Calculated properties

With r2SCAN+rVV10, we obtain for Sn4Ti6Zr [#166] (remark: the magnetic order is undecided) a net magnetic moment of 0.00 μB/atom.
Calculations on Ti4Ta2Nb5 [P-1] with r2SCAN meta-GGA (remark: the magnetic order is undecided) yield a net magnetic moment of 0.18 μB/atom.
With r2SCAN meta-GGA, we obtain for Co6Fe5Mn [#71] a net magnetic moment of 2.39 μB/atom.
Calculations on Ge2Th3 [#127] with r2SCAN meta-GGA yield a net magnetic moment of 0.00 μB/atom.
Calculations on Cd6O8Pb [#225] with r2SCAN meta-GGA yield a net magnetic moment of 0.00 μB/atom.
Calculations on B2LiMnO5 [#14] with r2SCAN+U yield a net magnetic moment of 0.00 μB/atom.
Calculations on B3MoNb [#63] with r2SCAN meta-GGA yield a net magnetic moment of 0.00 μB/atom.
With r2SCAN+rVV10, we obtain for gallium(II) selenide [#139] a net magnetic moment of 0.00 μB/atom.
Calculations on CuSbSe [Pnma] with r2SCANh yield a net magnetic moment of 0.00 μB/atom.
Calculations on NiAl31Bi16P16 [C2] with r2SCAN+rVV10 (remark: the magnetic order is undecided) yield a net magnetic moment of 0.02 μB/atom.
Calculations on AlCuSeTe [#24] with HSE06 hybrid DFT yield a net magnetic moment of 0.00 μB/atom.
With r2SCAN+rVV10, we obtain for Sc6CoSb2 [P-62m] a net magnetic moment of 0.37 μB/atom.